Crystal; Space group; Functional; Remark; Result
Pd3Mo; #59; SevenNet-0 (machine-learned potential); -; "GH 38.37 GPa; Young's modulus E in the Hill approximation 107.8 GPa; ν_VRH 0.405; speed of sound (longitudinal, polycrystalline) 4.621 km s⁻¹; transverse sound velocity vt of the polycrystalline aggregate 1.846 km s⁻¹; ΘD (elastic) 250.7 K"
AgRh2Ca2; #71; PET-OMAD-S (machine-learned potential); -; "GH 31.56 GPa; Young's modulus E in the Hill approximation 84.03 GPa; ν_VRH 0.331; speed of sound (longitudinal, polycrystalline) 4.430 km s⁻¹; transverse sound velocity vt of the polycrystalline aggregate 2.224 km s⁻¹; ΘD (elastic) 271.3 K"
Ni2SrBaSi2; #74; MACE-MPA-0 (machine-learned potential); doubtful: it relaxed to a cell whose proportions differ from the given one's by over 8%; "GH 11.90 GPa; Young's modulus E in the Hill approximation 29.92 GPa; ω_max(Γ) of the simulation cell 325.5 1/cm; enthalpy of mixing ΔH_mix from the P4/nmm end members BaNiSi and SrNiSi 11.92 meV atom⁻¹; ν_VRH 0.258; speed of sound (longitudinal, polycrystalline) 2.905 km s⁻¹"
Sn2HgZnO6; #146; SevenNet-l3i5+D3(BJ) (machine-learned potential); -; "GH 67.88 GPa; Young's modulus E in the Hill approximation 178.7 GPa; second-order elastic constant C11 283.1 GPa; second-order elastic constant C12 137.4 GPa; second-order elastic constant C13 109.0 GPa; second-order elastic constant C33 208.2 GPa"